Calculations on an ordered monolayer of the phosphonic acid C18H39O3P (R-PO(OH)2 → RPO3* + H2, R = octadecyl) on bare Ir(111) (5.24 molecules per nm², 1 per cell) with BEEF-vdW on rev-vdW-DF2 geometries (remark: this kind of calculation missed its lab check; such changes were mostly too negative) yield a work function shift relative to the uncoated surface of -1.82 eV.
Calculations on an ordered monolayer of the amine C12H27N (R-NH2 → RNH2*, R = dodecyl) on bare Ag(111) (5.56 molecules per nm², 2 per cell) with rev-vdW-DF2 (remark: this kind of calculation missed its lab check; such changes were mostly too negative; not every molecule is bonded to the surface) yield a work function shift relative to the uncoated surface of -1.77 eV.